DFT results

Crystal & Space group & Method & Result \\
\hline
monoclinic Ba2Ga2Sn & C2/m & r2SCAN & volume 33.6 Å³/atom \\
orthorhombic LuTeAt & Pmmn & r2SCAN+rVV10 & electron mass (along a) 0.46 m_e; electron mass (along b) 0.58 m_e; electron mass (along c) 1.1 m_e \\